carbon substituting for oxygen together with added hydrogen near the amorphous HfO2/amorphous InGaZnO4 interface, 1.0 Å from interface 2 on the amorphous InGaZnO4 side / HSE06 (remark: one site in one model; includes a wider rearrangement of the stack; not checked against measurements) / Eb(H) at constant q = +3 (vs. free H atom, Eb > 0 means bound): 3.59 eV / Eb(H) at constant q = +2 (vs. free H atom, Eb > 0 means bound): 2.63 eV / Eb(H) at constant q = +1 (vs. free H atom, Eb > 0 means bound): 3.55 eV